DFT results

crystal  symmetry  system  functional  remark  net spin moment [μB per atom]  measured
Ga₂ZnMn₅  I4/mmm, No. 139  (100) slab, 5.6 Å thick layer  DFT-r2SCAN  -  2.38  -
Co (cobalt)  Fm-3m, No. 225  -  DFT-r2SCAN  -  1.82  saturation moment per atom = 1.7 μB (fcc, bulk phase value)
URuGa  P-62m  -  DFT-r2SCAN  -  0.68  -
CuNi₄Co  P4/mmm, No. 123  (101) slab, 4.8 Å thick layer  DFT-r2SCAN  doubtful  0.82  -
ZnFe  P4/mmm, No. 123  (110) slab, 7.1 Å thick layer  r²SCAN+rVV10  -  1.31  -
GdPtAl4Ge2  C2/m  -  DFT-r2SCAN  -  0.88  -
NiCo₃Fe₃  I4mm, No. 107  (110) slab, 5.2 Å thick layer  r²SCAN+rVV10  -  2.20  -
IrRbPoO₆  P312, No. 149  (11-20) slab, 5.5 Å thick layer  DFT-PBEsol  -  0.00  -
Ni₅CoRh₄  C2/m, No. 12  (110) slab, 10.5 Å thick layer  DFT-HSE06  doubtful: the run may have ended in a false, metastable or unconverged electronic or spin state  1.18  -
ordered CoGa₀.₂Al₀.₈  P4/mmm, No. 123  (110) slab, 4.0 Å thick layer  DFT-r2SCAN  -  0.69  -
tetragonal double perovskite barium holmium tantalate  -  -  SOGGA  -  0.40  -
Mn₂KRbCl₆  Cmmm, No. 65  -  DD-r²SCANH  -  1.00  -
Mn₈N  Fm-3m, No. 225  (111) slab, 4.1 Å thick layer  DFT-PBEsol  doubtful  0.35  -
CoIr  P-3m1, No. 164  (10-10) slab, 6.9 Å thick layer  HISS  -  1.15  -
PtFe₃  R-3m, No. 166  (0001) slab, 3.4 Å thick layer  DFT-r2SCAN  -  2.45  -
FeCaBaN₂  C2/m, No. 12  -  PBEsol+SOC  not the ground state  0.40  -
FeCo7  P-6m2  (11-20) surface, 3.7 Å film  DFT-PBEsol  -  1.93  -
CoRh₂Ir₈  C2/m, No. 12  (001) slab, 5.8 Å thick layer  DFT-PBEsol  -  0.00  -
Sr2CrO3  Immm  -  TM  -  0.53  -
NiCo₅  Pm, No. 6  -  WC  -  1.43  -
ZrFe6Ge6  P6/mmm  (10-11) surface, 11.3 Å film  DFT-PBEsol  not the ground state  0.74  -
Fe₁₃Ge₃  Pm-3m, No. 221  -  DFT-PBEsol  -  1.56  -
Co₃Cr  I4/mmm, No. 139  (100) slab, 5.2 Å thick layer  DFT-r2SCAN  -  2.27  -
MnMg₃O₄  I4/mmm, No. 139  (100) slab, 10.6 Å thick layer  DFT-PBEsol  not the ground state  0.62  -
CmCdO2  P4/mmm  -  TM  -  1.74  -
NiYSiN  -  (100)-oriented slab, slab thickness of about 7 Å, indexed in the ordered cell, Ni atoms nearest the surface replaced with Cu  DFT-HSE06  doubtful  0.08  -
PdErAsP  P4/nmm, No. 129  (100) slab, 5.8 Å thick layer  DFT-PBEsol  -  0.63  -
In₃ZnCo₈Mn₄  Pm-3m, No. 221  -  DFT-r2SCAN  -  1.45  -
UPtIn  P-62m  -  DFT-r2SCAN  -  0.82  saturation moment per atom = 0.0833 μB (Fe2P type, polycrystal, 4.2 K, spontaneous moment)
Co4Zn  I4/m  (110) surface, 3.9 Å film  DFT-PBEsol  -  1.35  -
CoUSrBaO₆  F-43m, No. 216  -  PBEsol+U  -  0.30  -
GdP (gadolinium phosphide)  -  (001)-oriented slab, around 8 Å in thickness  DFT-HSE06  -  3.49  -